Calculated properties

crystal & space group & system & method & remark & defect formation enthalpy ΔHf [eV] \\
\hline
tetragonal InZr3 & #139 & neutral Zr vacancy defect (site 2 of 2), Zr-rich limit, 36-atom supercell & DFT-HSE06 & doubtful: it includes the strain energy of another functional's geometry & 2.32 \\
monoclinic Zn3Cd2MgO6 & #6 & neutral Cd vacancy defect (site 2 of 2), 24-atom cell, chemical potentials of the pure elements & DFT-r2SCAN & - & 5.11 \\